At the r2SCAN level, ZrO2:Ce (Pca2₁, Ce on 6.25% of cation sites) (film constrained in plane to the (001) net of the polar phase, biaxially strained by +2%, own lowest-energy orientation, alloy modeled by one Zr30Ce2O64 SQS) (remark: not checked against measurements) shows a film energy relative to the polar orthorhombic phase (Pca2_1) film of -11.3 meV per formula unit.